[r2SCAN] tetragonal Ru-Fe-Co-Ni compound RuFe2Co2Ni [I4mm] (remark: doubtful: it includes the strain energy of another functional's geometry): energy of mixing from RuFe2Ni3 and RuFe2Co3 in the P4/mmm structure = 105.2 meV/atom
[PBEsol] tetragonal Ru-Fe-Co-Ni compound Ru2Fe4Co5Ni [I4/mmm] (remark: doubtful: the cell and its end members may not have kept one structure): energy of mixing from RuFe2Ni3 and RuFe2Co3 in the P4/mmm structure = -14.45 meV/atom